Calculated properties

compound & space group & case & theory & remark & result & expt. \\
\hline
CdTe & P6422, #181 & Li at the Cd position & HSE06 & - & transition level above valence band (0/-1) 0.01 eV; transition level below conduction band (0/-1) 0.91 eV & CdTe (F-43m): defect level above the valence band 58 meV (for Li, shallow acceptor, Cd site), defect level above the valence band 57.8 meV (for Li, substitutional acceptor, photoluminescence) \\
BN & F-43m, #216 & defect pair of H at an interstitial site and a N vacancy defect & r2SCAN & v_N–H_i(-1) can rearrange into a lower defect; v_N–H_i can rearrange into a lower defect & transition level above valence band (0/-1) 4.46 eV & - \\